{"compound": "bare Ru(0001) versus amorphous Al2O3 with 7.2 OH per nm²", "system": "initial uptake of bis(ethylcyclopentadienyl)ruthenium after the inhibitor bis(dimethylamino)dimethylsilane (100 Pa; a layer with a one-molecule gap in each cell wherever it stays), precursor at 10 Pa", "method": "transition-state theory on r2SCAN+rVV10 (no better than guessing on published processes)", "remark": "this method missed its lab check on sticking probabilities; first steps on ideal surfaces, not a film's selectivity; one patch of a glass that a learned potential made; the slab has a lower form; this approach missed its lab check on selectivity; uptake on Ru(0001) may be too high", "orders of magnitude by which uptake on Ru(0001) is faster than on Al2O3 at 150 °C": 16.9}